{"formula": "reconstructed hydroxylated hexagonal La2O3(0001) with OH groups after adsorption of 0.8 HF/nm²", "case": "cell area 1.20 nm²", "xc": "r²SCAN+rVV10", "remark": "a rebuilt layer, which a real surface needn't reach; from a provisional projection", "initial-state average ICOHP of the back bonds to La left unbroken, for surface O that gains 1 added H neighbors [eV]": -4.83, "ICOHP_avg,after of retained O–La back bonds for surface O coordinated by 1 added H [eV]": -2.73}